When a Pca2_1 ZrO2 (011) slab in vacuum (8 cation layers) (polar axis c, at -3% biaxial strain, with 1 × (OH⁻ added on the positive face and H⁺ added on the negative face) per 36 Å² cell) is calculated with r2SCAN+rVV10 (remark: not checked against measurements; it may have no barrier to the lower form; sensitive to the arrangement of H; only metastable; the k-mesh can miss a band edge), the E_vac − E_CBM(bulk) at the positive polar face is 2.81 eV and the E_vac − E_CBM(bulk) at the negative polar face is 1.78 eV. We ran one-shot HSE06 on r2SCAN+rVV10 orbitals and geometries on a vacuum-separated HfO2 (001) slab containing 4 cation layers and constructed from the monoclinic structure (space group P21/c) (with 2 H2O taken up on each face per 26 Å² cell) (remark: not checked against measurements; sensitive to the arrangement of H; the k-mesh can miss a band edge) and found that its mean electron affinity χ of the two faces, referenced to the bulk conduction band minimum is 1.26 eV. When an unsupported 8-cation-layer Hf0.5Zr0.5O2 (001) slab cleaved from the centrosymmetric orthorhombic Pbcn phase (indexed on a 5.0 × 5.7 × 5.2 Å cell, Hf and Zr in alternate planes, bare) is calculated with HSE06 on r2SCAN+rVV10 geometries (remark: not checked against measurements; the k-mesh can miss a band edge), the mean electron affinity χ of the two faces, referenced to the bulk conduction band minimum is 2.01 eV.